crystal, symmetry, functional, onset of strong absorption (10 per μm) [eV], reflectance at 589 nm [%], refractive index at 589 nm, extinction coefficient at 589 nm, refractive index at 193 nm, extinction coefficient at 193 nm
antimonyl chloride (SbOCl), "P4/nmm, No. 129", HSE03, 4.354, 18.83, 2.533, 0.000, 2.950, 2.012